Calculated properties

Q: What does RPBE on r2SCAN geometries give for Ni on Ru's site at the coherent twin boundary on (111) in Ru [Fm-3m] (remark: not checked against measurements)?
A: The ΔE_seg (site adjacent to the fault plane, nearest position, negative = segregation favored) is 0.082 eV and the E_seg at the most stable site near the fault, negative for binding is -0.056 eV.